- tetragonal Ni$_{2}$AuCu$_{3}$ (#123): rSCAN density of states within about 0.2 eV of the Fermi level 0.611 states/eV per atom
- tetragonal Y$_{2}$BiO$_{2}$ (#139): r2SCAN+SOC density of states within about 0.2 eV of the Fermi level 0.128 states/eV per atom
- orthorhombic copper germanium telluride (Cu$_{2}$GeTe$_{3}$) (#44), -0.75% uniaxial strain along [001]: DFT-r2SCAN density of states within about 0.2 eV of the Fermi level 0.158 states/eV per atom, energy relative to the unstrained cell 0.212 meV/atom, uniaxial stress, positive in tension -0.300 GPa
- orthorhombic TaRh$_{2}$ (#65), +0.8% biaxial strain in the (001) plane: DFT-r2SCAN density of states within about 0.2 eV of the Fermi level 0.438 states/eV per atom, energy relative to the unstrained cell 2.136 meV/atom, mean in-plane stress, positive in tension 2.968 GPa